DFT results

Compound  System  Method  Remark  IR int. loss (normalized per cell, height-matched single line) [km/mol]
α-cristobalite SiO2(101) with 4.9 single silanols per nm²  loss peak (mostly the O-H stretch of hydrogen-bonded OH bonded to Si; the higher in wavenumber of 2 such) in the infrared difference spectrum (after less before, reacting groups only, field normal to the surface, 20 cm-1 line width) of the step Ta-O-H* + HfCl4 → Ta-O-HfCl3* + HCl (earlier: TaCl5 binds at O-H and loses Cl as HCl, then H2O replaces the grafted group's Cl with OH, releasing HCl (four times)), 1.6 nm² cell  r2SCAN+rVV10  not checked against measurements; the product may have lower forms  14